First-principles data

Q: What does rev-vdW-DF2 give for the band of the Mo-Cl stretch of Cl bonded to Mo (mixed with the skeletal bend at Mo bonded to three Cl and two O; one mode per cell) at the reacting site before the step O-MoOCl3* + H2S → O-MoOCl2(SH)* + HCl (earlier: MoOCl4 binds at O-H and loses Cl as HCl) on hydroxylated α-cristobalite SiO2(101) (single silanols, 4.9 OH/nm²) (slab model with a cell area of 1.6 nm²)?
A: The average length of the bonds undergoing the stretching vibration is 2.329 Å.